Computed values

AM05 predicts that RbMg4Sb3 (P4/mmm) has a mean electron effective mass of 0.37 electron masses.
PBEsol predicts that Co4ZnSi3 (R3) (-2.4% biaxial strain in the (0001) plane) has a density of states within about 0.2 eV of the Fermi level of 0.772 states/eV per atom, a spin polarisation near the Fermi level of -5.39 %, a largest spin moment on one atom of 0.255 μB, an energy relative to the unstrained cell of 16.25 meV/atom and a mean in-plane stress, positive in tension of -9.594 GPa.
HSE06+D3 predicts that HfZr2Se6 (P-31m) (P-31m atomic arrangement with 67% mixed pairs) has a lattice constant a of 6.514 Å, a lattice constant c of 6.320 Å, a density of 5.968 g/cm³ and a mean distance to the nearest neighbour of 2.666 Å.
mTASK predicts that Nb6MoCo5 (Immm) has a density of states within about 0.4 eV of the Fermi level of 0.468 states/eV per atom, a spin polarisation near the Fermi level of 32.57 % and a largest spin moment on one atom of 1.938 μB.
PBEsol predicts that HgAl2Te4 (P-42m) has a volume of 31.7 Å³ per atom.
HSE06 gives gallium (R-3m) a density of states within about 0.2 eV of the Fermi level of 0.354 states/eV per atom.
PBEsol predicts that Rb2ZnF2I2 (I4/mmm) has a shear modulus (Hill average) of 7.31 GPa, a Young's modulus (Hill average) of 19.16 GPa, an elastic constant C11 of 34.05 GPa, an elastic constant C12 of 30.57 GPa and an elastic constant C13 of 4.41 GPa.
r2SCAN predicts that SrPdAl3 (I4mm) has an elastic constant C33 of 119.6 GPa, an elastic constant C44 of 43.41 GPa, a Poisson's ratio (Hill average) of 0.275, a longitudinal speed of sound in a polycrystal of 5.362 km/s, a transverse speed of sound in a polycrystal of 2.986 km/s and an elastic Debye temperature of 359.4 K.
BEEF-vdW gives PtBiS (P2_13) (remark: without LO-TO splitting) a highest zone-center phonon frequency of 235 cm⁻¹.
LDA predicts that VHfS2Se2 (C2/m) has a density of states within about 0.2 eV of the Fermi level of 0.534 states/eV per atom, a spin polarisation near the Fermi level of 81.57 % and a largest spin moment on one atom of 1.157 μB.
HSE06 gives VMoAlGe3 (Cm) (on the lattice of VMoSiGe3) a theoretical band gap of 0.00 eV.
PBEsol predicts that Hg5S3Se2 (Cm) (uniaxial [010] strain of +2.4%, laterally clamped) has an energy relative to the unstrained cell of 3.819 meV/atom and a uniaxial stress, positive in tension of 1.934 GPa.